Task: estimate the r2SCAN+rVV10 result for Pb2O3 (lead sesquioxide) (Cmcm).
Answer: elastic stiffness C11 232 GPa, elastic stiffness C12 43.9 GPa, elastic stiffness C13 46.0 GPa, elastic stiffness C22 110 GPa, elastic stiffness C23 59.8 GPa and elastic stiffness C33 143 GPa

Q: What does r2SCAN+rVV10 give for HgC3NH4Cl2 (P-1)?
A: The C 2p orbital occupancy per atom is 2.9, the normalized first moment of the occupied C 2p projected density of states about the VBM is -4.84 eV, the Cl 3p orbital occupancy per atom is 5.6 and the normalized first moment of the occupied Cl 3p projected density of states about the VBM is -1.85 eV.

Task: estimate the r2SCAN result for RbPu(AsO4)2 (P-1).
Answer: magnitude of the Pu spin magnetic moment with spin-orbit coupling 2.59 μ_B

Task: estimate the r2SCAN result for Ca4Ti3SnSi4O20 (P-1).
Answer: hole effective mass at 6° from [110] 2.5 m₀, hole effective mass m_h* at 19° from the (001) normal 6.7 m₀ and hole effective mass at 18° from [1−10] 16 m₀

Q: What does r2SCAN+rVV10 shifted to the HSE06 gap give for Sr2CaBi2 (P-3m1)?
A: The theoretical absorption threshold measured from the band-gap energy is 0.68 eV, the photon energy at which the direct absorption coefficient reaches 10 μm⁻¹ is 1.75 eV, the coefficient of direct absorption for 589 nm light is 22 per μm and the ideal solar cell efficiency for a 0.5 μm thick absorber with direct absorption only is 11.5 %.

Q: What does r2SCAN+rVV10 give for Rb2Sc2PaS6 (C2/m)?
A: The electron DOS effective mass is 1.8 m₀, the effective conduction band density of states (300 K) is 5.8e+19 per cm³, the energy offset of the next same-spin conduction band is 0.12 eV, the ΔE from CBM to opposite-spin CBM is 0.09 eV, the hole effective mass is 30 m₀ and the density-of-states mass m_d* for holes is 9.0 m₀.

Q: What does r2SCAN give for SrMg2CrN4 (Pmn21)?
A: The r2SCAN band gap before spin-orbit correction is 1.87 eV.

Task: estimate the r2SCAN result for Y2Zn7Ga (P-4m2).
Answer: CIE L* 75, CIE a* -1, b* 1 and C* 1

Q: What does r2SCAN give for CaScNi2As2 (P63/mmc)?
A: The interband part of Im ε(ω) at a photon energy of 3 eV is 12 and the interband part of Im ε(ω) at a photon energy of 5 eV is 8.7.

Task: estimate the r2SCAN with spin–orbit coupling result for Ba2LaZn2TaO8 (P4/mmm).
Answer: spin splitting ΔE_VB 0.00 meV, linear-in-k valence-band spin-splitting parameter 0.00 eV Å, magnitude of the conduction-band spin splitting 0.00 meV and spin-splitting parameter α of the conduction band 0.00 eV Å

Task: estimate the r2SCAN+rVV10 result for TlHfS2Cl (P21/m).
Answer: V_zz(Cl) 7.05 ×10²¹ V/m², η_Q(Cl) 0.16, absolute value of eQV_zz/h at the chlorine nucleus 13.9 MHz and highest Cl NQR frequency 7.00 MHz

Task: estimate the r2SCAN result for MnRhIr4 (C2/m).
Answer: electronic density of states at the Fermi level N(E_F) 0.87 per eV per atom